Computed values

MoSe<sub>2</sub>, sheet by rev-vdW-DF2 => electron affinity χ 4.03 eV
MoSTe, sheet by optB88-vdW (remark: doubtful) => electron affinity χ 3.62 eV
SnSSe, sheet, two layers, parallel, S over S by PBE+D3(BJ) (remark: doubtful) => electron affinity χ 5.03 eV
NiBr<sub>2</sub>, sheet, two layers, parallel, Br over Ni by PBE+D3(BJ) => electron affinity χ 5.23 eV